DFT results

Q: What does Boltzmann equation in r2SCAN+U, with Sc's mass set to 88.9 give for V2ScYO8 [No. 119] (temperature: 300, mass of: Sc, mass: 88.9)?
A: The r2SCAN+U Boltzmann-transport lattice thermal conductivity κ_lat at room temperature, averaged over x, y and z, with the mass of one element artificially changed is 2.51 W m⁻¹ K⁻¹, the lattice thermal conductivity along the most conductive direction at room temperature from the Boltzmann transport equation (r2SCAN+U, atomic mass of one element changed) is 2.70 W m⁻¹ K⁻¹, the smallest principal value of the lattice thermal conductivity tensor at room temperature from the Boltzmann transport equation with r²SCAN+U and a modified mass for one element is 2.41 W m⁻¹ K⁻¹, the lattice thermal conductivity anisotropy ratio κ_max/κ_min at room temperature (BTE, r2SCAN+U, one element's mass changed) is 1.12, the average κ_L without isotope scattering at room temperature (r2SCAN+U BTE, one element's mass changed) is 2.51 W m⁻¹ K⁻¹ and the average frequency-normalised phonon broadening at room temperature from Boltzmann transport in r2SCAN+U with a modified mass for one element is 4.90 %.

Q: What does Boltzmann equation in r2SCAN+U, with V's mass set to 24.3 give for VMg4O5 [No. 87] (temperature: 300, grain: 50, mass of: V, mass: 24.3) (remark: without scattering by spins)?
A: The r2SCAN+U Boltzmann-transport lattice thermal conductivity κ_lat at room temperature, averaged over x, y and z, with the mass of one element artificially changed is 38.74 W m⁻¹ K⁻¹, the lattice thermal conductivity along the most conductive direction at room temperature from the Boltzmann transport equation (r2SCAN+U, atomic mass of one element changed) is 39.18 W m⁻¹ K⁻¹, the smallest principal value of the lattice thermal conductivity tensor at room temperature from the Boltzmann transport equation with r²SCAN+U and a modified mass for one element is 37.88 W m⁻¹ K⁻¹, the lattice thermal conductivity anisotropy ratio κ_max/κ_min at room temperature (BTE, r2SCAN+U, one element's mass changed) is 1.03, the average κ_L without isotope scattering at room temperature (r2SCAN+U BTE, one element's mass changed) is 41.88 W m⁻¹ K⁻¹ and the κ_L along a at room temperature (r2SCAN+U BTE, one element's mass changed) is 39.18 W m⁻¹ K⁻¹.

Task: estimate the Boltzmann equation in r2SCAN+U, with Li's mass set to 63.5 result for LiMnVO4 [Cmcm] (temperature: 300, mass of: Li, mass: 63.5) (remark: without scattering by spins).
Answer: r2SCAN+U Boltzmann-transport lattice thermal conductivity κ_lat at room temperature, averaged over x, y and z, with the mass of one element artificially changed 3.58 W m⁻¹ K⁻¹, lattice thermal conductivity along the most conductive direction at room temperature from the Boltzmann transport equation (r2SCAN+U, atomic mass of one element changed) 4.32 W m⁻¹ K⁻¹, smallest principal value of the lattice thermal conductivity tensor at room temperature from the Boltzmann transport equation with r²SCAN+U and a modified mass for one element 2.90 W m⁻¹ K⁻¹, lattice thermal conductivity anisotropy ratio κ_max/κ_min at room temperature (BTE, r2SCAN+U, one element's mass changed) 1.49, average κ_L without isotope scattering at room temperature (r2SCAN+U BTE, one element's mass changed) 3.63 W m⁻¹ K⁻¹ and κ_L along a at room temperature (r2SCAN+U BTE, one element's mass changed) 2.90 W m⁻¹ K⁻¹

Task: estimate the Boltzmann equation in r2SCAN+U, with As's mass set to 121.8 result for CrScAsO6 [No. 9] (temperature: 300, mass of: As, mass: 121.8) (remark: without scattering by spins).
Answer: r2SCAN+U Boltzmann-transport lattice thermal conductivity κ_lat at room temperature, averaged over x, y and z, with the mass of one element artificially changed 9.54 W m⁻¹ K⁻¹, lattice thermal conductivity along the most conductive direction at room temperature from the Boltzmann transport equation (r2SCAN+U, atomic mass of one element changed) 11.03 W m⁻¹ K⁻¹, smallest principal value of the lattice thermal conductivity tensor at room temperature from the Boltzmann transport equation with r²SCAN+U and a modified mass for one element 7.25 W m⁻¹ K⁻¹, lattice thermal conductivity anisotropy ratio κ_max/κ_min at room temperature (BTE, r2SCAN+U, one element's mass changed) 1.52, average κ_L without isotope scattering at room temperature (r2SCAN+U BTE, one element's mass changed) 9.55 W m⁻¹ K⁻¹ and κ_L along a at room temperature (r2SCAN+U BTE, one element's mass changed) 11.01 W m⁻¹ K⁻¹

Q: What does Boltzmann equation in r2SCAN+U, with K's mass set to 85.5 give for potassium nickel(IV) periodate (KNiIO6) [No. 149] (temperature: 300, mass of: K, mass: 85.5)?
A: The r2SCAN+U Boltzmann-transport lattice thermal conductivity κ_lat at room temperature, averaged over x, y and z, with the mass of one element artificially changed is 8.18 W m⁻¹ K⁻¹, the lattice thermal conductivity along the most conductive direction at room temperature from the Boltzmann transport equation (r2SCAN+U, atomic mass of one element changed) is 11.56 W m⁻¹ K⁻¹, the smallest principal value of the lattice thermal conductivity tensor at room temperature from the Boltzmann transport equation with r²SCAN+U and a modified mass for one element is 1.40 W m⁻¹ K⁻¹, the lattice thermal conductivity anisotropy ratio κ_max/κ_min at room temperature (BTE, r2SCAN+U, one element's mass changed) is 8.23, the average κ_L without isotope scattering at room temperature (r2SCAN+U BTE, one element's mass changed) is 8.32 W m⁻¹ K⁻¹ and the average frequency-normalised phonon broadening at room temperature from Boltzmann transport in r2SCAN+U with a modified mass for one element is 0.80 %.

Task: estimate the Boltzmann equation in r2SCAN+U, with Bi's mass set to 45 result for rhombohedral BiFeO3 [R3c] (temperature: 300, mass of: Bi, mass: 45.0) (remark: without scattering by spins).
Answer: r2SCAN+U Boltzmann-transport lattice thermal conductivity κ_lat at room temperature, averaged over x, y and z, with the mass of one element artificially changed 4.40 W m⁻¹ K⁻¹, lattice thermal conductivity along the most conductive direction at room temperature from the Boltzmann transport equation (r2SCAN+U, atomic mass of one element changed) 4.59 W m⁻¹ K⁻¹, smallest principal value of the lattice thermal conductivity tensor at room temperature from the Boltzmann transport equation with r²SCAN+U and a modified mass for one element 4.31 W m⁻¹ K⁻¹, lattice thermal conductivity anisotropy ratio κ_max/κ_min at room temperature (BTE, r2SCAN+U, one element's mass changed) 1.07, average κ_L without isotope scattering at room temperature (r2SCAN+U BTE, one element's mass changed) 4.40 W m⁻¹ K⁻¹ and κ_L along a at room temperature (r2SCAN+U BTE, one element's mass changed) 4.31 W m⁻¹ K⁻¹

Task: estimate the Boltzmann equation in r2SCAN+U, with Mg's mass set to 58.7 result for MgNi4O8 [R-3m] (temperature: 300, mass of: Mg, mass: 58.7) (remark: without scattering by spins).
Answer: r2SCAN+U Boltzmann-transport lattice thermal conductivity κ_lat at room temperature, averaged over x, y and z, with the mass of one element artificially changed 26.95 W m⁻¹ K⁻¹, lattice thermal conductivity along the most conductive direction at room temperature from the Boltzmann transport equation (r2SCAN+U, atomic mass of one element changed) 34.58 W m⁻¹ K⁻¹, smallest principal value of the lattice thermal conductivity tensor at room temperature from the Boltzmann transport equation with r²SCAN+U and a modified mass for one element 11.70 W m⁻¹ K⁻¹, lattice thermal conductivity anisotropy ratio κ_max/κ_min at room temperature (BTE, r2SCAN+U, one element's mass changed) 2.96, average κ_L without isotope scattering at room temperature (r2SCAN+U BTE, one element's mass changed) 28.16 W m⁻¹ K⁻¹ and κ_L along a at room temperature (r2SCAN+U BTE, one element's mass changed) 34.58 W m⁻¹ K⁻¹

Task: estimate the Boltzmann equation in r2SCAN+U, with O's mass set to 64 result for Ni2GeO4 [Fd-3m] (temperature: 300, grain: 50, mass of: O, mass: 64.0) (remark: without scattering by spins).
Answer: r2SCAN+U Boltzmann-transport lattice thermal conductivity κ_lat at room temperature, averaged over x, y and z, with the mass of one element artificially changed 23.68 W m⁻¹ K⁻¹, lattice thermal conductivity along the most conductive direction at room temperature from the Boltzmann transport equation (r2SCAN+U, atomic mass of one element changed) 23.68 W m⁻¹ K⁻¹, smallest principal value of the lattice thermal conductivity tensor at room temperature from the Boltzmann transport equation with r²SCAN+U and a modified mass for one element 23.68 W m⁻¹ K⁻¹, lattice thermal conductivity anisotropy ratio κ_max/κ_min at room temperature (BTE, r2SCAN+U, one element's mass changed) 1.00, average κ_L without isotope scattering at room temperature (r2SCAN+U BTE, one element's mass changed) 24.16 W m⁻¹ K⁻¹ and κ_L along a at room temperature (r2SCAN+U BTE, one element's mass changed) 23.68 W m⁻¹ K⁻¹

Task: estimate the Boltzmann equation in r2SCAN+U, with Ni's mass set to 209 result for NiBi2O6 [No. 136] (temperature: 300, mass of: Ni, mass: 209.0) (remark: without scattering by spins).
Answer: r2SCAN+U Boltzmann-transport lattice thermal conductivity κ_lat at room temperature, averaged over x, y and z, with the mass of one element artificially changed 11.76 W m⁻¹ K⁻¹, lattice thermal conductivity along the most conductive direction at room temperature from the Boltzmann transport equation (r2SCAN+U, atomic mass of one element changed) 12.21 W m⁻¹ K⁻¹, smallest principal value of the lattice thermal conductivity tensor at room temperature from the Boltzmann transport equation with r²SCAN+U and a modified mass for one element 11.54 W m⁻¹ K⁻¹, lattice thermal conductivity anisotropy ratio κ_max/κ_min at room temperature (BTE, r2SCAN+U, one element's mass changed) 1.06, average κ_L without isotope scattering at room temperature (r2SCAN+U BTE, one element's mass changed) 12.05 W m⁻¹ K⁻¹ and κ_L along a at room temperature (r2SCAN+U BTE, one element's mass changed) 11.54 W m⁻¹ K⁻¹

Task: estimate the Boltzmann equation in r2SCAN+U, with W's mass set to 52 result for inverse trirutile WCr2O6 [No. 136] (temperature: 300, mass of: W, mass: 52.0) (remark: without scattering by spins).
Answer: r2SCAN+U Boltzmann-transport lattice thermal conductivity κ_lat at room temperature, averaged over x, y and z, with the mass of one element artificially changed 35.44 W m⁻¹ K⁻¹, lattice thermal conductivity along the most conductive direction at room temperature from the Boltzmann transport equation (r2SCAN+U, atomic mass of one element changed) 39.31 W m⁻¹ K⁻¹, smallest principal value of the lattice thermal conductivity tensor at room temperature from the Boltzmann transport equation with r²SCAN+U and a modified mass for one element 33.50 W m⁻¹ K⁻¹, lattice thermal conductivity anisotropy ratio κ_max/κ_min at room temperature (BTE, r2SCAN+U, one element's mass changed) 1.17, average κ_L without isotope scattering at room temperature (r2SCAN+U BTE, one element's mass changed) 35.93 W m⁻¹ K⁻¹ and κ_L along a at room temperature (r2SCAN+U BTE, one element's mass changed) 33.50 W m⁻¹ K⁻¹

Q: What does Boltzmann equation in r2SCAN+U, with Bi's mass set to 121.8 give for MnMg2BiO6 [No. 1] (temperature: 300, mass of: Bi, mass: 121.8) (remark: without scattering by spins)?
A: The r2SCAN+U Boltzmann-transport lattice thermal conductivity κ_lat at room temperature, averaged over x, y and z, with the mass of one element artificially changed is 8.71 W m⁻¹ K⁻¹, the lattice thermal conductivity along the most conductive direction at room temperature from the Boltzmann transport equation (r2SCAN+U, atomic mass of one element changed) is 9.82 W m⁻¹ K⁻¹, the smallest principal value of the lattice thermal conductivity tensor at room temperature from the Boltzmann transport equation with r²SCAN+U and a modified mass for one element is 7.05 W m⁻¹ K⁻¹, the lattice thermal conductivity anisotropy ratio κ_max/κ_min at room temperature (BTE, r2SCAN+U, one element's mass changed) is 1.39, the average κ_L without isotope scattering at room temperature (r2SCAN+U BTE, one element's mass changed) is 8.75 W m⁻¹ K⁻¹ and the κ_L along a at room temperature (r2SCAN+U BTE, one element's mass changed) is 9.02 W m⁻¹ K⁻¹.

Q: What does Boltzmann equation in r2SCAN+U, with Mg's mass set to 40.1 give for Mo2MgO4 [No. 227] (temperature: 300, mass of: Mg, mass: 40.1) (remark: without scattering by spins)?
A: The r2SCAN+U Boltzmann-transport lattice thermal conductivity κ_lat at room temperature, averaged over x, y and z, with the mass of one element artificially changed is 31.47 W m⁻¹ K⁻¹, the lattice thermal conductivity along the most conductive direction at room temperature from the Boltzmann transport equation (r2SCAN+U, atomic mass of one element changed) is 31.47 W m⁻¹ K⁻¹, the smallest principal value of the lattice thermal conductivity tensor at room temperature from the Boltzmann transport equation with r²SCAN+U and a modified mass for one element is 31.47 W m⁻¹ K⁻¹, the lattice thermal conductivity anisotropy ratio κ_max/κ_min at room temperature (BTE, r2SCAN+U, one element's mass changed) is 1.00, the average κ_L without isotope scattering at room temperature (r2SCAN+U BTE, one element's mass changed) is 33.56 W m⁻¹ K⁻¹ and the κ_L along a at room temperature (r2SCAN+U BTE, one element's mass changed) is 31.47 W m⁻¹ K⁻¹.

Task: estimate the Boltzmann equation in r2SCAN+U, with Zn's mass set to 209 result for Fe4MnZnO8 [No. 216] (temperature: 300, grain: 50, mass of: Zn, mass: 209.0) (remark: without scattering by spins).
Answer: r2SCAN+U Boltzmann-transport lattice thermal conductivity κ_lat at room temperature, averaged over x, y and z, with the mass of one element artificially changed 11.46 W m⁻¹ K⁻¹, lattice thermal conductivity along the most conductive direction at room temperature from the Boltzmann transport equation (r2SCAN+U, atomic mass of one element changed) 11.46 W m⁻¹ K⁻¹, smallest principal value of the lattice thermal conductivity tensor at room temperature from the Boltzmann transport equation with r²SCAN+U and a modified mass for one element 11.46 W m⁻¹ K⁻¹, lattice thermal conductivity anisotropy ratio κ_max/κ_min at room temperature (BTE, r2SCAN+U, one element's mass changed) 1.00, average κ_L without isotope scattering at room temperature (r2SCAN+U BTE, one element's mass changed) 11.82 W m⁻¹ K⁻¹ and κ_L along a at room temperature (r2SCAN+U BTE, one element's mass changed) 11.46 W m⁻¹ K⁻¹

Task: estimate the Boltzmann equation in r2SCAN+U, with Pd's mass set to 300 result for Pd3Zn2O8 [No. 12] (temperature: 300, mass of: Pd, mass: 300.0).
Answer: r2SCAN+U Boltzmann-transport lattice thermal conductivity κ_lat at room temperature, averaged over x, y and z, with the mass of one element artificially changed 15.02 W m⁻¹ K⁻¹, lattice thermal conductivity along the most conductive direction at room temperature from the Boltzmann transport equation (r2SCAN+U, atomic mass of one element changed) 20.93 W m⁻¹ K⁻¹, smallest principal value of the lattice thermal conductivity tensor at room temperature from the Boltzmann transport equation with r²SCAN+U and a modified mass for one element 6.88 W m⁻¹ K⁻¹, lattice thermal conductivity anisotropy ratio κ_max/κ_min at room temperature (BTE, r2SCAN+U, one element's mass changed) 3.04, average κ_L without isotope scattering at room temperature (r2SCAN+U BTE, one element's mass changed) 15.49 W m⁻¹ K⁻¹ and average frequency-normalised phonon broadening at room temperature from Boltzmann transport in r2SCAN+U with a modified mass for one element 1.48 %

Task: estimate the Boltzmann equation in r2SCAN+U, with Ta's mass set to 92.9 result for Ta2Cu2O7 [No. 2] (temperature: 300, grain: 50, mass of: Ta, mass: 92.9) (remark: without scattering by spins).
Answer: r2SCAN+U Boltzmann-transport lattice thermal conductivity κ_lat at room temperature, averaged over x, y and z, with the mass of one element artificially changed 2.21 W m⁻¹ K⁻¹, lattice thermal conductivity along the most conductive direction at room temperature from the Boltzmann transport equation (r2SCAN+U, atomic mass of one element changed) 3.09 W m⁻¹ K⁻¹, smallest principal value of the lattice thermal conductivity tensor at room temperature from the Boltzmann transport equation with r²SCAN+U and a modified mass for one element 1.62 W m⁻¹ K⁻¹, lattice thermal conductivity anisotropy ratio κ_max/κ_min at room temperature (BTE, r2SCAN+U, one element's mass changed) 1.91, average κ_L without isotope scattering at room temperature (r2SCAN+U BTE, one element's mass changed) 2.21 W m⁻¹ K⁻¹ and κ_L along a at room temperature (r2SCAN+U BTE, one element's mass changed) 2.88 W m⁻¹ K⁻¹

Q: What does Boltzmann equation in r2SCAN+U, with Zn's mass set to 7 give for ZnV4P6O24 [No. 2] (temperature: 300, mass of: Zn, mass: 7.0) (remark: without scattering by spins)?
A: The r2SCAN+U Boltzmann-transport lattice thermal conductivity κ_lat at room temperature, averaged over x, y and z, with the mass of one element artificially changed is 1.82 W m⁻¹ K⁻¹, the lattice thermal conductivity along the most conductive direction at room temperature from the Boltzmann transport equation (r2SCAN+U, atomic mass of one element changed) is 2.14 W m⁻¹ K⁻¹, the smallest principal value of the lattice thermal conductivity tensor at room temperature from the Boltzmann transport equation with r²SCAN+U and a modified mass for one element is 1.41 W m⁻¹ K⁻¹, the lattice thermal conductivity anisotropy ratio κ_max/κ_min at room temperature (BTE, r2SCAN+U, one element's mass changed) is 1.52, the average κ_L without isotope scattering at room temperature (r2SCAN+U BTE, one element's mass changed) is 1.82 W m⁻¹ K⁻¹ and the κ_L along a at room temperature (r2SCAN+U BTE, one element's mass changed) is 1.92 W m⁻¹ K⁻¹.

Q: What does Boltzmann equation in r2SCAN+U, with La's mass set to 32 give for FeLa3O6 [No. 36] (temperature: 300, mass of: La, mass: 32.0) (remark: without scattering by spins)?
A: The r2SCAN+U Boltzmann-transport lattice thermal conductivity κ_lat at room temperature, averaged over x, y and z, with the mass of one element artificially changed is 3.94 W m⁻¹ K⁻¹, the lattice thermal conductivity along the most conductive direction at room temperature from the Boltzmann transport equation (r2SCAN+U, atomic mass of one element changed) is 4.60 W m⁻¹ K⁻¹, the smallest principal value of the lattice thermal conductivity tensor at room temperature from the Boltzmann transport equation with r²SCAN+U and a modified mass for one element is 3.26 W m⁻¹ K⁻¹, the lattice thermal conductivity anisotropy ratio κ_max/κ_min at room temperature (BTE, r2SCAN+U, one element's mass changed) is 1.41, the average κ_L without isotope scattering at room temperature (r2SCAN+U BTE, one element's mass changed) is 3.94 W m⁻¹ K⁻¹ and the κ_L along a at room temperature (r2SCAN+U BTE, one element's mass changed) is 3.95 W m⁻¹ K⁻¹.